Calculated properties

With DFT-LDA, we obtain for ordered Sc0.5In0.5N (space group P2/m, No. 10) a computed widest DOS gap near the Fermi level EF of 1.478 eV and a computed E_gap (HOMO-LUMO) of 1.478 eV.
With GGA-PBE, we obtain for TiTaNbAl9 intermetallic (space group Cm, No. 8) a DOS within ~0.4 eV of EF of 0.274 states/eV per atom.